Calculated properties

ThVN$_3$ in R3c / DFT (r2SCAN) / static ε$_r$ 117
K$_2$AgAs in Cmcm / DD-r2SCANH with spin-orbit coupling / calculated band gap E$_g$ 2.2 eV